Calculated properties

- alpha-MnMoO4 (space group C2/m), Ga substituting for Mn (site 2 of 2), 1 in 4: r2SCAN+rVV10 (remark: not the ground state) substitution energy 1.75 eV
- Cs2PbCrCl6 (space group I4/m), Sn substituting for Pb, 1 in 4: DFT-r2SCAN (remark: doubtful: it includes the strain energy of another functional's geometry) substitution energy 0.67 eV
- TaIr (space group No. 51), Ca dopant on a Ta site (site 1 of 2), 1 in every 12 substituted: DFT-PBEsol substitution energy 2.15 eV
- RbTlS (space group No. 156), Te dopant on a S site, 1 in every 9 substituted: DFT-PBEsol substitution energy 0.22 eV
- ε-Co₃N, As dopant on a Co site, 1 in every 18 substituted: DFT-PBEsol substitution energy 1.12 eV
- Cu₂HgSiSe₂Te₂ (space group No. 42), Sb dopant on a Hg site, 1 in every 4 substituted: DFT-HSE06 (remark: doubtful: it includes the strain energy of another functional's geometry) substitution energy 1.40 eV
- Sn₃Br₂I₄ (space group No. 164), Ag dopant on a Sn site (next to 3 Br and 3 I), 1 in every 12 substituted: DFT-HSE06 (remark: doubtful: it includes the strain energy of another functional's geometry) substitution energy 1.57 eV
- Sc₄BBr₃Cl₂ (space group No. 2), S dopant on a Br site (site 1 of 2), 1 in every 9 substituted: DFT-PBEsol substitution energy 0.00 eV